Compound, Symmetry, System, Method, Remark, Work function [eV], experiment
trigonal TaMoN2, No. 164, "(11-20) face, 4.3 Å film", DFT-r2SCAN, -, 3.92, -
orthorhombic HfB, No. 63, "(100) face, 10.5 Å film", DFT-PBEsol, -, 3.78, -
tetragonal Au2Ag, No. 139, "(001) face, 18.4 Å film", DFT-HSE06, -, 4.88, -
Fe3N2, Pnma, "(100) surface, 5.7 Å film", DFT-r2SCAN, doubtful, 3.76, -
hexagonal TaW3N4, No. 187, "(11-20) face, 5.7 Å film", DFT-r2SCAN, -, 4.61, -
orthorhombic LaCoO3, No. 62, "(100) face, 8.0 Å film", DFT-PBEsol, doubtful, 4.93, -
Sc2PtPd, Fm-3m, "(110) surface, 6.9 Å film", DFT-PBEsol, -, 3.77, -
IrSn2, -, "(311)-oriented film, about 8 Å thick, with Ga for the outermost Sn", BEEF-vdW, -, 4.69, -
Y5CuTe4, I4/m, "(110) surface, 20.1 Å film", DFT-HSE06, -, 3.44, -
AlY, Pm-3m, "(110) surface, 12.6 Å film", DFT (LDA), -, 3.70, -
orthorhombic LiO2, No. 61, "(100) face, 7.7 Å film", TASK, -, 5.44, -
W2MoVO8, Cmm2, "(010) surface, 6.8 Å film", DFT-PBEsol, -, 5.52, -
Pt6Ni5Si, Cmmm, "(010) surface, 11.5 Å film", DFT-r2SCAN, -, 5.16, -
Ba3Al2GeSi, -, "(100) film, about 11 Å thick (on the ordered crystal's own axes), with Zn for the outermost Al", DFT-HSE06, -, 2.69, -
LaIrAs2, R-3m, "(11-20) surface, 10.2 Å film", r2SCAN+SOC, -, 3.74, -
Ba3Au, R-3m, "(11-20) surface, 6.9 Å film", DFT (LDA), -, 1.49, -
Ge2Si3C5, Imm2, "sheet, 2 layers", DFT-PBEsol, doubtful, 4.55, -
orthorhombic TiNiP, No. 62, "(001) face, 3.4 Å film", DFT-HSE06, -, 3.46, -
tetragonal La4Sc, No. 139, "(110) face, 5.1 Å film", DFT-r2SCAN, -, 2.75, -
tetragonal V2MoAu, No. 123, "(110) face, 8.8 Å film", DFT-HSE06, -, 4.60, -
Y4ScAu5, P4/mmm, "(110) surface, 9.9 Å film", DFT-HSE06, -, 3.40, -
tetragonal CaYPt2, No. 123, "(110) face, 12.2 Å film", DFT-r2SCAN, -, 3.12, -
tetragonal Hf3Ge2, No. 127, "(101) face, 9.7 Å film", DFT-HSE06, -, 3.74, -
tetragonal ScZr2Ni2, No. 127, "(100) face, 14.5 Å film", MS0, -, 3.78, -
rhombohedral Pt3Cu4, No. 160, "(11-20) face, 6.7 Å film", DFT-r2SCAN, -, 4.67, -
rhombohedral Pd2AuSn4, No. 166, "(10-11) face, 7.5 Å film", r2SCAN+SOC, -, 4.36, -
orthorhombic Ti3PdAl2, No. 65, "(100) face, 7.6 Å film", DFT-PBEsol, -, 4.13, -
bcc Fe, -, "(110) face, 11.8 Å film", DFT-r2SCAN, -, 4.89, "work function 5.05 eV (bcc, single crystal, (110) face)"
CuInSn, F-43m, "(110) surface, 13.4 Å film", GAM, -, 4.07, -
La5Ga2, C2/c, "(001) surface, 8.7 Å film", r2SCAN+D3(BJ), -, 2.76, -
MgPd2Zn, P4/mmm, "(110) surface, 6.2 Å film", DFT-r2SCAN, -, 4.21, -
ordered InP0.4Sb0.6, -, "(010)-oriented film, about 9 Å thick (on the ordered crystal's own axes)", DFT-PBEsol, -, 4.55, -